First-principles data

| formula | symmetry | functional | remark | result |
|---|---|---|---|---|
| Ca6N3I2Br | P-3m1, #164 | DFT-r2SCAN | - | κ_lat along the a axis at 300 K from the phonon Boltzmann equation in r2SCAN 4.83 W/(m K); b-axis κl at T = 300 K obtained by solving the BTE with the r²SCAN functional 4.83 W/(m K); lattice thermal conductivity along the c axis at 300 K (BTE, r2SCAN) 2.24 W/(m K); Λ50 at 300 K (phonon BTE, r2SCAN) 12.3 nm; mean κ_lat at 300 K with no phonon–isotope scattering (r2SCAN phonon BTE) 3.99 W/(m K); proportion of heat-carrying phonon scattering due to four-phonon interactions in an r2SCAN BTE calculation at 300 K 7.8 % |
| CuGaGeTe4 | I-4, #82 | r2SCAN+rVV10 | - | κ_lat along the a axis at 300 K from the phonon Boltzmann equation in r2SCAN 5.12 W/(m K); b-axis κl at T = 300 K obtained by solving the BTE with the r²SCAN functional 5.12 W/(m K); lattice thermal conductivity along the c axis at 300 K (BTE, r2SCAN) 4.63 W/(m K); Λ50 at 300 K (phonon BTE, r2SCAN) 71.6 nm; mean κ_lat at 300 K with no phonon–isotope scattering (r2SCAN phonon BTE) 5.08 W/(m K); proportion of heat-carrying phonon scattering due to four-phonon interactions in an r2SCAN BTE calculation at 300 K 8.2 % |
| YBi(AsO4)2 | I-4m2, #119 | DFT-r2SCAN | - | κ_lat along the a axis at 300 K from the phonon Boltzmann equation in r2SCAN 4.54 W/(m K); b-axis κl at T = 300 K obtained by solving the BTE with the r²SCAN functional 4.54 W/(m K); lattice thermal conductivity along the c axis at 300 K (BTE, r2SCAN) 6.75 W/(m K); Λ50 at 300 K (phonon BTE, r2SCAN) 27.7 nm; mean κ_lat at 300 K with no phonon–isotope scattering (r2SCAN phonon BTE) 5.28 W/(m K); proportion of heat-carrying phonon scattering due to four-phonon interactions in an r2SCAN BTE calculation at 300 K 8.3 % |
| ilmenite-type ZnTiO3 | - | DFT-r2SCAN | - | κ_lat along the a axis at 300 K from the phonon Boltzmann equation in r2SCAN 6.45 W/(m K); b-axis κl at T = 300 K obtained by solving the BTE with the r²SCAN functional 6.45 W/(m K); lattice thermal conductivity along the c axis at 300 K (BTE, r2SCAN) 5.37 W/(m K); Λ50 at 300 K (phonon BTE, r2SCAN) 34.0 nm; mean κ_lat at 300 K with no phonon–isotope scattering (r2SCAN phonon BTE) 6.14 W/(m K); proportion of heat-carrying phonon scattering due to four-phonon interactions in an r2SCAN BTE calculation at 300 K 13.1 % |
| K2HgSnSe4 | I-42m, #121 | r2SCAN+rVV10 | - | κ_lat along the a axis at 300 K from the phonon Boltzmann equation in r2SCAN 0.57 W/(m K); b-axis κl at T = 300 K obtained by solving the BTE with the r²SCAN functional 0.57 W/(m K); lattice thermal conductivity along the c axis at 300 K (BTE, r2SCAN) 1.28 W/(m K); Λ50 at 300 K (phonon BTE, r2SCAN) 10.3 nm; mean κ_lat at 300 K with no phonon–isotope scattering (r2SCAN phonon BTE) 0.81 W/(m K); proportion of heat-carrying phonon scattering due to four-phonon interactions in an r2SCAN BTE calculation at 300 K 14.3 % |
| CrGeS3 | R-3, #148 | r2SCAN+rVV10 | without scattering by spins | κ_lat along the a axis at 300 K from the phonon Boltzmann equation in r2SCAN 28.38 W/(m K); b-axis κl at T = 300 K obtained by solving the BTE with the r²SCAN functional 28.38 W/(m K); lattice thermal conductivity along the c axis at 300 K (BTE, r2SCAN) 3.11 W/(m K); mean κ_lat at 300 K with no phonon–isotope scattering (r2SCAN phonon BTE) 20.73 W/(m K); highest directional κL at 300 K (r2SCAN+vdW) 28.4 W/(m K) |
| BeSiAsP | Cc, #9 | DFT-r2SCAN | - | κ_lat along the a axis at 300 K from the phonon Boltzmann equation in r2SCAN 74.49 W/(m K); b-axis κl at T = 300 K obtained by solving the BTE with the r²SCAN functional 74.81 W/(m K); lattice thermal conductivity along the c axis at 300 K (BTE, r2SCAN) 79.99 W/(m K); Λ50 at 300 K (phonon BTE, r2SCAN) 561.2 nm; mean κ_lat at 300 K with no phonon–isotope scattering (r2SCAN phonon BTE) 76.70 W/(m K); proportion of heat-carrying phonon scattering due to four-phonon interactions in an r2SCAN BTE calculation at 300 K 5.3 % |
| LuFe2ScO6 | P3, #143 | DFT-r2SCAN | without scattering by spins | κ_lat along the a axis at 300 K from the phonon Boltzmann equation in r2SCAN 6.72 W/(m K); b-axis κl at T = 300 K obtained by solving the BTE with the r²SCAN functional 6.72 W/(m K); lattice thermal conductivity along the c axis at 300 K (BTE, r2SCAN) 6.92 W/(m K); mean κ_lat at 300 K with no phonon–isotope scattering (r2SCAN phonon BTE) 6.80 W/(m K); max. principal κL (300 K, BTE, r2SCAN) 6.92 W/(m K) |
| Y2GaS | Cmcm | r2SCAN+rVV10 | without scattering by electrons; metallic, and in good metals electrons carry most of the heat; the lattice part leaves out scattering by electrons, so may be too high | κ_lat along the a axis at 300 K from the phonon Boltzmann equation in r2SCAN 13.49 W/(m K); b-axis κl at T = 300 K obtained by solving the BTE with the r²SCAN functional 6.67 W/(m K); lattice thermal conductivity along the c axis at 300 K (BTE, r2SCAN) 16.52 W/(m K); mean κ_lat at 300 K with no phonon–isotope scattering (r2SCAN phonon BTE) 12.43 W/(m K); max. principal κL (300 K, BTE, r2SCAN) 16.52 W/(m K) |
| stannite CuZn2InS4 | I-42m | r2SCAN+rVV10 | - | κ_lat along the a axis at 300 K from the phonon Boltzmann equation in r2SCAN 14.37 W/(m K); b-axis κl at T = 300 K obtained by solving the BTE with the r²SCAN functional 14.37 W/(m K); lattice thermal conductivity along the c axis at 300 K (BTE, r2SCAN) 13.98 W/(m K); Λ50 at 300 K (phonon BTE, r2SCAN) 214.8 nm; mean κ_lat at 300 K with no phonon–isotope scattering (r2SCAN phonon BTE) 14.48 W/(m K); 4-phonon to total scattering rate ratio τ_4ph⁻¹/τ_tot⁻¹ for heat-carrying modes at 300 K (r2SCAN with dispersion correction) 19.3 % |
| ZrGeTe3 | Pnma, #62 | r2SCAN+rVV10 | - | κ_lat along the a axis at 300 K from the phonon Boltzmann equation in r2SCAN 0.56 W/(m K); b-axis κl at T = 300 K obtained by solving the BTE with the r²SCAN functional 3.75 W/(m K); lattice thermal conductivity along the c axis at 300 K (BTE, r2SCAN) 0.47 W/(m K); Λ50 at 300 K (phonon BTE, r2SCAN) 15.4 nm; proportion of heat-carrying phonon scattering due to four-phonon interactions in an r2SCAN BTE calculation at 300 K 9.5 %; max. principal κL (300 K, BTE, r2SCAN) 3.75 W/(m K) |
| NaAsTeO6 | P-31c | DFT-r2SCAN | - | κ_lat along the a axis at 300 K from the phonon Boltzmann equation in r2SCAN 18.90 W/(m K); b-axis κl at T = 300 K obtained by solving the BTE with the r²SCAN functional 18.90 W/(m K); lattice thermal conductivity along the c axis at 300 K (BTE, r2SCAN) 1.52 W/(m K); Λ50 at 300 K (phonon BTE, r2SCAN) 56.6 nm; mean κ_lat at 300 K with no phonon–isotope scattering (r2SCAN phonon BTE) 13.30 W/(m K); proportion of heat-carrying phonon scattering due to four-phonon interactions in an r2SCAN BTE calculation at 300 K 11.1 % |
| Cd6PtO8 | Fm-3m, #225 | DFT-r2SCAN | - | κ_lat along the a axis at 300 K from the phonon Boltzmann equation in r2SCAN 5.25 W/(m K); b-axis κl at T = 300 K obtained by solving the BTE with the r²SCAN functional 5.25 W/(m K); lattice thermal conductivity along the c axis at 300 K (BTE, r2SCAN) 5.25 W/(m K); Λ50 at 300 K (phonon BTE, r2SCAN) 62.4 nm; mean κ_lat at 300 K with no phonon–isotope scattering (r2SCAN phonon BTE) 5.29 W/(m K); proportion of heat-carrying phonon scattering due to four-phonon interactions in an r2SCAN BTE calculation at 300 K 9.2 % |
| CuZnGaTe3 | Cm, #8 | r2SCAN+rVV10 | - | κ_lat along the a axis at 300 K from the phonon Boltzmann equation in r2SCAN 11.47 W/(m K); b-axis κl at T = 300 K obtained by solving the BTE with the r²SCAN functional 12.86 W/(m K); lattice thermal conductivity along the c axis at 300 K (BTE, r2SCAN) 10.87 W/(m K); Λ50 at 300 K (phonon BTE, r2SCAN) 138.5 nm; mean κ_lat at 300 K with no phonon–isotope scattering (r2SCAN phonon BTE) 12.11 W/(m K); proportion of heat-carrying phonon scattering due to four-phonon interactions in an r2SCAN BTE calculation at 300 K 15.8 % |
| Ba3Sb2P | P-62m, #189 | DFT-r2SCAN | - | κ_lat along the a axis at 300 K from the phonon Boltzmann equation in r2SCAN 1.62 W/(m K); b-axis κl at T = 300 K obtained by solving the BTE with the r²SCAN functional 1.62 W/(m K); lattice thermal conductivity along the c axis at 300 K (BTE, r2SCAN) 2.01 W/(m K); Λ50 at 300 K (phonon BTE, r2SCAN) 27.9 nm; mean κ_lat at 300 K with no phonon–isotope scattering (r2SCAN phonon BTE) 1.76 W/(m K); proportion of heat-carrying phonon scattering due to four-phonon interactions in an r2SCAN BTE calculation at 300 K 5.8 % |
| wurtzite-stannite Cu2CdSiSe4 | - | r2SCAN+rVV10 | - | κ_lat along the a axis at 300 K from the phonon Boltzmann equation in r2SCAN 3.01 W/(m K); b-axis κl at T = 300 K obtained by solving the BTE with the r²SCAN functional 2.16 W/(m K); lattice thermal conductivity along the c axis at 300 K (BTE, r2SCAN) 3.18 W/(m K); Λ50 at 300 K (phonon BTE, r2SCAN) 131.0 nm; mean κ_lat at 300 K with no phonon–isotope scattering (r2SCAN phonon BTE) 2.81 W/(m K); proportion of heat-carrying phonon scattering due to four-phonon interactions in an r2SCAN BTE calculation at 300 K 15.4 % |